* CdH6IrNa (F-43m), under 7.5 GPa pressure: DFT (LDA) (remark: without LO-TO splitting) maximum zone-center phonon frequency (no LO-TO splitting) 2133 cm⁻¹